Computed values

1. VSi2 in P6222, free-standing 0.21 nm thick (0001) film, 1 atomic layer, 300 K, current along [10-10]: RPBE on rescaled r2SCAN geometries (remark: not checked against measurements) σ/σ_bulk in the constant relaxation time approximation with τ = τ_bulk 11.2
2. NiSi in Pnma, free-standing 0.84 nm thick (001) film, 12 atomic layers, both faces Si-terminated and cut 0.59 Å above the next Ni layer, with 5.9 H atoms/nm² adsorbed in an ordered layer on the top face, 300 K, current along [010]: PBEsol on rescaled r2SCAN geometries (remark: not checked against measurements) σ/σ_bulk in the constant relaxation time approximation with τ = τ_bulk 0.612